With GGA-PBEsol, we obtain for SnTaNbS5O (Cm) (remark: doubtful: the cell and its end members may not have kept one structure) an enthalpy of mixing ΔH$_{mix}$ from the Cm end members SnTaNbO$_{6}$ and SnTaNbS$_{6}$ of 11.84 meV/atom. With PET-OMat-S (machine-learned potential), we obtain for Sn$_{3}$Ge$_{3}$Si$_{4}$ (R3m) a bulk elastic modulus of 56 GPa. Calculations on SrGa$_{2}$Si$_{2}$ (P-3m1) with AM05 yield a formation enthalpy of -0.24 eV/atom. Calculations on In3AlSbAs3 (R3m) with r2SCAN meta-GGA yield a lowest zone-center optical phonon frequency (negative if imaginary) of 36.52 cm^-1. With PET-OMAD-S (machine-learned potential), we obtain for CuHg$_{2}$AlSe$_{4}$ (I-42m) an elastic constant C$_{44}$ of 26.54 GPa, a max. Γ phonon freq. (computed cell) of 331.3 cm^-1, a Hill-averaged Poisson ratio of 0.355, a v$_{L}$ (polycrystal) of 3.517 km/s, a polycrystalline transverse sound velocity of 1.665 km/s and a Θ$_{D}$ (elastic) of 191.4 K. With PET-OMAD-S+D3(BJ) (machine-learned potential), we obtain for BeZn4S5 (I-4m2) (+2.4% biaxial strain in the (001) plane, other dimensions held) a total energy per atom referenced to zero strain of 10.99 meV/atom and a mean biaxial stress (tension positive) of 3.957 GPa. Calculations on In$_{2}$C$_{3}$N$_{6}$ (C2/m) (cell parameters taken from Y$_{2}$C$_{3}$N$_{6}$) with HSE06 hybrid DFT yield a theoretical band gap of 1.34 eV. Calculations on Ti$_{4}$WCo$_{3}$ (P4/mmm) with r2SCAN meta-GGA yield a D(E) averaged from about 0.2 eV below to about 0.2 eV above E$_{F}$ of 0.902 states/eV per atom.